First-principles data

Formula	Space group	Theory	Bulk modulus B [GPa]
Mn3Ag5	P2/m	PBEsol	111